Computed values

Crystal, Symmetry, Functional, Result
CaFeOS, #4, GGA-PBEsol, arithmetic mean of the Voigt and Reuss shear moduli 30.24 GPa; isotropic Young's modulus in the Voigt–Reuss–Hill (VRH) scheme 80.23 GPa; maximum zone-centre vibrational frequency of the computational cell 581.5 cm-1; Poisson's ratio (Hill) 0.327; longitudinal wave velocity of the polycrystalline aggregate 5.710 km/s; polycrystalline transverse sound velocity 2.897 km/s
SrCuBiTe₃, #11, PET-OMat-S (machine-learned potential), arithmetic mean of the Voigt and Reuss shear moduli 14.82 GPa; isotropic Young's modulus in the Voigt–Reuss–Hill (VRH) scheme 38.28 GPa; Poisson's ratio (Hill) 0.291; longitudinal wave velocity of the polycrystalline aggregate 2.827 km/s; polycrystalline transverse sound velocity 1.534 km/s; ΘD (elastic) 159.5 K
PdInSn, #65, PET-MAD-S 1.6 (machine-learned potential), arithmetic mean of the Voigt and Reuss shear moduli 24.50 GPa; isotropic Young's modulus in the Voigt–Reuss–Hill (VRH) scheme 65.77 GPa; Poisson's ratio (Hill) 0.342; longitudinal wave velocity of the polycrystalline aggregate 3.412 km/s; polycrystalline transverse sound velocity 1.671 km/s; ΘD (elastic) 201.1 K
InGa2NAs2, Imm2, HSE, arithmetic mean of the Voigt and Reuss shear moduli 47.19 GPa; isotropic Young's modulus in the Voigt–Reuss–Hill (VRH) scheme 120.1 GPa; Poisson's ratio (Hill) 0.273; Vickers hardness predicted by an empirical model 7.125 GPa; longitudinal wave velocity of the polycrystalline aggregate 5.114 km/s; polycrystalline transverse sound velocity 2.858 km/s
zircon-type scandium orthovanadate, #141, r²SCAN, arithmetic mean of the Voigt and Reuss shear moduli 51.96 GPa; isotropic Young's modulus in the Voigt–Reuss–Hill (VRH) scheme 141.0 GPa; elastic stiffness coefficient c11 279.1 GPa; elastic stiffness coefficient c12 83.71 GPa; elastic stiffness coefficient c13 109.7 GPa
BaLaCu2As2, P-3m1, PET-OMat-S (machine-learned potential), arithmetic mean of the Voigt and Reuss shear moduli 38.25 GPa; isotropic Young's modulus in the Voigt–Reuss–Hill (VRH) scheme 95.50 GPa; elastic stiffness coefficient c11 125.4 GPa; elastic stiffness coefficient c12 38.29 GPa; elastic stiffness coefficient c13 37.18 GPa; elastic stiffness coefficient c33 97.51 GPa
strontium thioaluminate (SrAl₂S₄), #97, GGA-PBEsol, arithmetic mean of the Voigt and Reuss shear moduli 24.98 GPa; isotropic Young's modulus in the Voigt–Reuss–Hill (VRH) scheme 61.99 GPa; elastic stiffness coefficient c11 61.50 GPa; elastic stiffness coefficient c12 22.13 GPa; elastic stiffness coefficient c13 19.93 GPa
LaNaOSe, P4/nmm, GGA-PBEsol, arithmetic mean of the Voigt and Reuss shear moduli 31.84 GPa; isotropic Young's modulus in the Voigt–Reuss–Hill (VRH) scheme 80.96 GPa; elastic stiffness coefficient c11 118.9 GPa; elastic stiffness coefficient c12 33.95 GPa; elastic stiffness coefficient c13 36.04 GPa